Calculated properties

With r²SCAN and r²SCAN+rVV10, we obtain for monoclinic FeC6N6H4 (space group P21/c) a max. polar LO freq. of 3232 cm^-1.

Calculations on trigonal ZnTa2O6 (space group P321) with r²SCAN yield a max. polar LO freq. of 842 cm^-1.

Calculations on monoclinic Sr2AlGeP (space group P21/m) with r²SCAN and r²SCAN+rVV10 yield a max. polar LO freq. of 482 cm^-1.

With r²SCAN and HSE06, we obtain for Ba3Ho2Cu2PtO10 (space group C2/m) a max. polar LO freq. of 667 cm^-1.